Calculated properties

CaHgI₃ [P3̄1m] by r2SCAN+rVV10 → computed monolayer E<sub>g</sub>,dir − E<sub>g</sub> 0.07 eV, ionisation energy of a free-standing layer 5.64 eV, vacuum level offset ΔE<sub>vac</sub> between the two sides of an isolated layer 0.00 eV, computed band gap increase from bulk to freestanding monolayer 0.28 eV, net magnetic moment per unit area of a freestanding monolayer 0 μB per nm²
monoclinic SnPO<sub>3</sub>F [Cc] by r2SCAN+rVV10 → computed monolayer E<sub>g</sub>,dir − E<sub>g</sub> 0.00 eV, ionisation energy of a free-standing layer 6.93 eV, vacuum level offset ΔE<sub>vac</sub> between the two sides of an isolated layer 0.00 eV, computed band gap increase from bulk to freestanding monolayer 0.44 eV, net magnetic moment per unit area of a freestanding monolayer 0 μB per nm²
1T'''-MoS2 [P31m] by r2SCAN+D4 → computed monolayer E<sub>g</sub>,dir − E<sub>g</sub> 0.00 eV, ionisation energy of a free-standing layer 6.10 eV, vacuum level offset ΔE<sub>vac</sub> between the two sides of an isolated layer 0.13 eV, computed band gap increase from bulk to freestanding monolayer 0.47 eV, net magnetic moment per unit area of a freestanding monolayer 0 μB per nm²
tetragonal YOBr [P4/nmm], orbitals: Br O Y by r2SCAN+D4 → computed monolayer E<sub>g</sub>,dir − E<sub>g</sub> 0.00 eV, ionisation energy of a free-standing layer 7.58 eV, vacuum level offset ΔE<sub>vac</sub> between the two sides of an isolated layer 0.00 eV, computed band gap increase from bulk to freestanding monolayer 0.35 eV, net magnetic moment per unit area of a freestanding monolayer 0 μB per nm²
AlOCl [Pmmn] by r2SCAN → computed monolayer E<sub>g</sub>,dir − E<sub>g</sub> 0.28 eV, ionisation energy of a free-standing layer 8.23 eV, vacuum level offset ΔE<sub>vac</sub> between the two sides of an isolated layer 0.00 eV, computed band gap increase from bulk to freestanding monolayer 0.23 eV, net magnetic moment per unit area of a freestanding monolayer 0 μB per nm²
Mg(BH4)2 [P-3m1], orbitals: B H Mg by r2SCAN+rVV10 → computed monolayer E<sub>g</sub>,dir − E<sub>g</sub> 0.05 eV, ionisation energy of a free-standing layer 8.96 eV, vacuum level offset ΔE<sub>vac</sub> between the two sides of an isolated layer 0.00 eV, computed band gap increase from bulk to freestanding monolayer 0.86 eV, net magnetic moment per unit area of a freestanding monolayer 0 μB per nm²
hexagonal WTeS [P6<sub>3</sub>mc] by r2SCAN+D4 → computed monolayer E<sub>g</sub>,dir − E<sub>g</sub> 0.34 eV, ionisation energy of a free-standing layer 5.15 eV, vacuum level offset ΔE<sub>vac</sub> between the two sides of an isolated layer 1.48 eV, computed band gap increase from bulk to freestanding monolayer 0.58 eV, net magnetic moment per unit area of a freestanding monolayer 0 μB per nm²
tetragonal YOCl [I4/mmm] by optB86b-vdW → computed monolayer E<sub>g</sub>,dir − E<sub>g</sub> 0.02 eV, ionisation energy of a free-standing layer 7.37 eV, vacuum level offset ΔE<sub>vac</sub> between the two sides of an isolated layer 0.00 eV, computed band gap increase from bulk to freestanding monolayer 0.22 eV, net magnetic moment per unit area of a freestanding monolayer 0 μB per nm²
orthorhombic HfSiTe<sub>4</sub> [Cmc2<sub>1</sub>] by r2SCAN+rVV10 → computed monolayer E<sub>g</sub>,dir − E<sub>g</sub> 0.00 eV, ionisation energy of a free-standing layer 4.93 eV, vacuum level offset ΔE<sub>vac</sub> between the two sides of an isolated layer 0.00 eV, computed band gap increase from bulk to freestanding monolayer 0.49 eV, net magnetic moment per unit area of a freestanding monolayer 0 μB per nm²
rhombohedral Ca<sub>2</sub>PoBr<sub>2</sub> [R-3m] by rev-vdW-DF2 → computed monolayer E<sub>g</sub>,dir − E<sub>g</sub> 0.37 eV, ionisation energy of a free-standing layer 5.45 eV, vacuum level offset ΔE<sub>vac</sub> between the two sides of an isolated layer 0.00 eV, computed band gap increase from bulk to freestanding monolayer 0.10 eV, net magnetic moment per unit area of a freestanding monolayer 0 μB per nm²
orthorhombic LiClO<sub>4</sub> [Pmn2<sub>1</sub>] by r2SCAN+rVV10 → computed monolayer E<sub>g</sub>,dir − E<sub>g</sub> 0.00 eV, ionisation energy of a free-standing layer 8.32 eV, vacuum level offset ΔE<sub>vac</sub> between the two sides of an isolated layer 0.00 eV, computed band gap increase from bulk to freestanding monolayer 0.20 eV, net magnetic moment per unit area of a freestanding monolayer 0 μB per nm²
trigonal CuGeI<sub>3</sub> [P3m1] by r2SCAN+D4 → computed monolayer E<sub>g</sub>,dir − E<sub>g</sub> 0.00 eV, ionisation energy of a free-standing layer 4.66 eV, vacuum level offset ΔE<sub>vac</sub> between the two sides of an isolated layer 1.08 eV, computed band gap increase from bulk to freestanding monolayer -0.24 eV, net magnetic moment per unit area of a freestanding monolayer 0 μB per nm²
Fe₂RuCl₆ [C2/m] by r2SCAN+rVV10 → computed monolayer E<sub>g</sub>,dir − E<sub>g</sub> 0.02 eV, ionisation energy of a free-standing layer 5.38 eV, vacuum level offset ΔE<sub>vac</sub> between the two sides of an isolated layer 0.00 eV, computed band gap increase from bulk to freestanding monolayer 0.00 eV, net magnetic moment per unit area of a freestanding monolayer 25.0 μB per nm²
BOF [Pca21] by r2SCAN+D4 → computed monolayer E<sub>g</sub>,dir − E<sub>g</sub> 0.00 eV, ionisation energy of a free-standing layer 10.90 eV, vacuum level offset ΔE<sub>vac</sub> between the two sides of an isolated layer 0.00 eV, computed band gap increase from bulk to freestanding monolayer 0.13 eV, net magnetic moment per unit area of a freestanding monolayer 0 μB per nm²
rhombohedral TlSbP<sub>2</sub>Se<sub>6</sub> [R3] by vdW-DF-cx → computed monolayer E<sub>g</sub>,dir − E<sub>g</sub> 0.20 eV, ionisation energy of a free-standing layer 5.49 eV, vacuum level offset ΔE<sub>vac</sub> between the two sides of an isolated layer 0.27 eV, computed band gap increase from bulk to freestanding monolayer 0.34 eV, net magnetic moment per unit area of a freestanding monolayer 0 μB per nm²
rhombohedral La<sub>2</sub>GeICl [R3m] by r2SCAN+D4 → computed monolayer E<sub>g</sub>,dir − E<sub>g</sub> 0.05 eV, ionisation energy of a free-standing layer 4.80 eV, vacuum level offset ΔE<sub>vac</sub> between the two sides of an isolated layer 0.51 eV, computed band gap increase from bulk to freestanding monolayer 0.01 eV, net magnetic moment per unit area of a freestanding monolayer 0 μB per nm²
LiPO2F2 [C2/m] by rev-vdW-DF2 → computed monolayer E<sub>g</sub>,dir − E<sub>g</sub> 0.00 eV, ionisation energy of a free-standing layer 8.21 eV, vacuum level offset ΔE<sub>vac</sub> between the two sides of an isolated layer 0.00 eV, computed band gap increase from bulk to freestanding monolayer 0.24 eV, net magnetic moment per unit area of a freestanding monolayer 0 μB per nm²
triclinic MgSiH<sub>2</sub>F<sub>8</sub> [P-1], orbitals: F H Mg Si by r2SCAN+rVV10 → computed monolayer E<sub>g</sub>,dir − E<sub>g</sub> 0.00 eV, ionisation energy of a free-standing layer 10.30 eV, vacuum level offset ΔE<sub>vac</sub> between the two sides of an isolated layer 0.00 eV, computed band gap increase from bulk to freestanding monolayer 0.41 eV, net magnetic moment per unit area of a freestanding monolayer 0 μB per nm²
orthorhombic ZrPCl [Pmmn] by vdW-DF3-opt2 → computed monolayer E<sub>g</sub>,dir − E<sub>g</sub> 0.28 eV, ionisation energy of a free-standing layer 5.86 eV, vacuum level offset ΔE<sub>vac</sub> between the two sides of an isolated layer 0.00 eV, computed band gap increase from bulk to freestanding monolayer 0.12 eV, net magnetic moment per unit area of a freestanding monolayer 0 μB per nm²
hexagonal BiTeF [P6<sub>3</sub>mc] by r2SCAN+D4 → computed monolayer E<sub>g</sub>,dir − E<sub>g</sub> 0.00 eV, ionisation energy of a free-standing layer 5.86 eV, vacuum level offset ΔE<sub>vac</sub> between the two sides of an isolated layer 0.01 eV, computed band gap increase from bulk to freestanding monolayer 0.73 eV, net magnetic moment per unit area of a freestanding monolayer 0 μB per nm²
tetragonal LiHCl<sub>2</sub> [P-42<sub>1</sub>m] by optB86b-vdW → computed monolayer E<sub>g</sub>,dir − E<sub>g</sub> 0.05 eV, ionisation energy of a free-standing layer 8.36 eV, vacuum level offset ΔE<sub>vac</sub> between the two sides of an isolated layer 0.00 eV, computed band gap increase from bulk to freestanding monolayer 0.18 eV, net magnetic moment per unit area of a freestanding monolayer 0 μB per nm²
LiCdI3 [Pm] by r2SCAN+rVV10 → computed monolayer E<sub>g</sub>,dir − E<sub>g</sub> 0.00 eV, ionisation energy of a free-standing layer 6.43 eV, vacuum level offset ΔE<sub>vac</sub> between the two sides of an isolated layer 1.11 eV, computed band gap increase from bulk to freestanding monolayer -0.12 eV, net magnetic moment per unit area of a freestanding monolayer 0 μB per nm²
SiAs2 [P-421m] by r2SCAN+rVV10 → computed monolayer E<sub>g</sub>,dir − E<sub>g</sub> 0.24 eV, ionisation energy of a free-standing layer 5.85 eV, vacuum level offset ΔE<sub>vac</sub> between the two sides of an isolated layer 0.00 eV, computed band gap increase from bulk to freestanding monolayer 1.00 eV, net magnetic moment per unit area of a freestanding monolayer 0 μB per nm²